Compound; Symmetry; Method; Result
Ba2AlSbTe5; Pnma; r2SCAN+rVV10; "Al NQCC (absolute value) 3.56 MHz; maximum aluminum nuclear quadrupole resonance (NQR) frequency 0.973 MHz; Vzz(Sb) -14.8 ×10²¹ V/m²; (Vxx − Vyy)/Vzz at the Sb site 0.42; Sb NQCC (absolute value) 195 MHz; maximum antimony nuclear quadrupole resonance (NQR) frequency 56.6 MHz"
CaBr2·2H2O; C2/m; r2SCAN+rVV10 shifted to the HSE06 gap; "long-wavelength limit of the optical refractive index n∞ 1.64; clamped-ion dielectric permittivity ε(∞) 2.70; real part of the complex refractive index at 589 nm 1.67; Δn (long-wavelength limit) 0.082; refractive-index anisotropy at 589 nm 0.088; Abbe number (νd) 41"
Y2SbS; R-3m; r2SCAN+rVV10; Fermi-level density of states 0.39 per eV per atom
In4GaSn5; Cmmm; r²SCAN; "real permittivity ε′ at 633 nm -40; imaginary part of the relative permittivity at 633 nm 25"
V6CoSn; Pm-3; r²SCAN; formation energy -0.04 eV per atom
Sr3CoSb2O9; C2/m; r2SCAN+U; effective mass of electrons 0.43 m₀
Mg7Zn2Ga2; C2/m; r²SCAN; "imaginary part of the interband dielectric function at 3 eV 6.5; imaginary part of the interband dielectric function at 5 eV 1.4"
MgNi2Si; P63/mmc; r²SCAN; "ratio of absorption cross-section to particle volume for a small sphere suspended in water at wavelengths of 400 to 700 nm 24 μm²/μm³; ratio of absorption cross-section to particle volume for a small sphere suspended in water at wavelengths of 700 to 1350 nm 7.5 μm²/μm³"
BiMgInCl6; P-31c; r2SCAN+rVV10; energy separation ΔE to the next valence band 0.35 eV
Mg17RhAl11; Cm; r²SCAN; "average QTAIM charge of Mg 1.40 e; average QTAIM charge of Rh -4.54 e; average QTAIM charge of Al -1.75 e"
Ca15NiIr4O24; P2; r2SCAN+U; "electron occupation of the 3d subshell per nickel atom 8.2; occupied Ni 3d band center relative to the Fermi level -4.38 eV; electron occupation of the 5d subshell per iridium atom 6.7; occupied Ir 5d band center relative to the Fermi level -3.85 eV; electron occupation of the 2p subshell per oxygen atom 5.2; occupied O 2p band center relative to the Fermi level -3.74 eV"
La2BrCl5; Pm; r2SCAN+SOC; r2SCAN-calculated gap including spin-orbit effects 4.06 eV